First-principles data

ZrRu6Al5 (Immm) was studied in r2SCAN meta-GGA, where its mean Bader basin volume V_Bader of Zr equals 11.5 Å^3, its mean Bader basin volume V_Bader of Ru equals 21.4 Å^3 and its mean Bader basin volume V_Bader of Al equals 5.6 Å^3.
Within r2SCAN meta-GGA, CaLaSi2 (Pmc21) is found to have a mean Bader basin volume V_Bader of Ca of 15.1 Å^3, a mean Bader basin volume V_Bader of La of 25.8 Å^3 and a mean Bader basin volume V_Bader of Si of 29.1 Å^3.
Within r2SCAN+rVV10, K3Sc3HfTe8 (R-3m) is found to have a mean Bader basin volume V_Bader of K of 22.5 Å^3, a mean Bader basin volume V_Bader of Sc of 11.8 Å^3, a mean Bader basin volume V_Bader of Hf of 15.2 Å^3 and a mean Bader basin volume V_Bader of Te of 46.9 Å^3.
Within r2SCAN+rVV10, C16H8F8I4S2 (P-1) is found to have a mean Bader basin volume V_Bader of C of 9.1 Å^3, a mean Bader basin volume V_Bader of H of 6.2 Å^3, a mean Bader basin volume V_Bader of S of 23.5 Å^3, a mean Bader basin volume V_Bader of I of 42.2 Å^3 and a mean Bader basin volume V_Bader of F of 15.7 Å^3.
Within r2SCAN meta-GGA, Co5Pd (Cmmm) is found to have a mean Bader basin volume V_Bader of Co of 10.9 Å^3 and a mean Bader basin volume V_Bader of Pd of 15.1 Å^3.
TiW3N4 (Pm-3m) was studied in r2SCAN meta-GGA, where its mean Bader basin volume V_Bader of Ti equals 7.8 Å^3, its mean Bader basin volume V_Bader of W equals 11.1 Å^3 and its mean Bader basin volume V_Bader of N equals 9.6 Å^3.
Within r2SCAN meta-GGA, Sc3MgHf2 (P4/mmm) is found to have a mean Bader basin volume V_Bader of Sc of 15.2 Å^3, a mean Bader basin volume V_Bader of Mg of 26.5 Å^3 and a mean Bader basin volume V_Bader of Hf of 34.1 Å^3.
Within r2SCAN meta-GGA, KSb(PO4)2 (R-3) is found to have a mean Bader basin volume V_Bader of K of 22.1 Å^3, a mean Bader basin volume V_Bader of Sb of 8.4 Å^3, a mean Bader basin volume V_Bader of P of 2.9 Å^3 and a mean Bader basin volume V_Bader of O of 16.1 Å^3.
Ag2MgInSe4 (I-4) was studied in r2SCAN+rVV10, where its mean Bader basin volume V_Bader of Ag equals 23.1 Å^3, its mean Bader basin volume V_Bader of Mg equals 6.9 Å^3, its mean Bader basin volume V_Bader of In equals 21.1 Å^3 and its mean Bader basin volume V_Bader of Se equals 34.9 Å^3.
Ruddlesden-Popper Sr2HfO4 (I4/mmm) was studied in r2SCAN meta-GGA, where its mean Bader basin volume V_Bader of Sr equals 17.5 Å^3, its mean Bader basin volume V_Bader of Hf equals 9.5 Å^3 and its mean Bader basin volume V_Bader of O equals 15.5 Å^3.
Mg2NbPd3Sb3 (Cc) was studied in r2SCAN meta-GGA, where its mean Bader basin volume V_Bader of Mg equals 6.2 Å^3, its mean Bader basin volume V_Bader of Nb equals 16.1 Å^3, its mean Bader basin volume V_Bader of Pd equals 23.4 Å^3 and its mean Bader basin volume V_Bader of Sb equals 28.7 Å^3.
Within r2SCAN+U, Ca3Ti2Si4O14 (C2/c) is found to have a mean Bader basin volume V_Bader of Ca of 12.3 Å^3, a mean Bader basin volume V_Bader of Ti of 8.3 Å^3, a mean Bader basin volume V_Bader of Si of 2.8 Å^3 and a mean Bader basin volume V_Bader of O of 15.0 Å^3.